DFT results

Crystal & System & Theory & Remark & Energy of the adsorbed products relative to the separated reactants [eV] & Reaction energy to the fully separated products, referenced to the separated reactants [eV] & Energy of desorption of the volatile product [eV] \\
\hline
Si(100)-(2×1), with one H on each dimer atom & reaction Si-H* + Si(nPr)(OMe)3 → Si-OMe* + SiH(nPr)(OMe)2 (Si(nPr)(OMe)3 = trimethoxy(propyl)silane), 1.18 nm² cell & r²SCAN+rVV10 & not checked against measurements & -0.08 & 0.34 & 0.42 \\